Simulation summary

Within r2SCAN+rVV10, the etch step (*O)3Si(OH) + HF(g) + NH3(g) → (*O)2SiF(OH) + *OH + NH3(g) (HF breaking the Si-O back bond, with NH3 as the proton's relay) on amorphous SiO2 bearing 2.1 trimethylsiloxy groups and 2.1 OH groups per nm² (Si site with initial Si-O bond lengths of 1.60, 1.61, 1.62 and 1.65 Å, cleavage of the 1.61 Å bond, 1.45 nm² surface cell) (remark: one patch of a glass that a learned potential made; one site of one small amorphous model) is found to have a new Si-F bond length in the product of 1.60 Å and a new O-H bond length in the product of 0.96 Å.
Within r2SCAN ΔSCF on r2SCAN+rVV10 geometries, a C atom (in C6H18N3Zr; bonded to 3 H and N; one of 6 alike) of the adsorbed product of the step O-H* + Zr(NMe2)4 → O-Zr(NMe2)3* + HNMe2 on hydroxylated α-Al2O3(0001) slab carrying 15.3 bridging OH groups per square nanometer of surface (adsorbate coverage of 0.73 per nm²) (remark: not checked against measurements; the product may have lower forms) is found to have a ΔBE C 1s vs. isolated Zr(NMe2)4 molecule (C bonded to 3 H and N, 8-atom average) of -1.49 eV, an initial-state part of the C 1s shift (relative to C bonded to 3 H and N in gaseous Zr(NMe2)4, a mean over 8 such atoms) of -0.69 eV and a screening contribution to the C 1s CLS vs. C bonded to 3 H and N in gas-phase tetrakis(dimethylamido)zirconium, mean of 8 such atoms of -0.80 eV.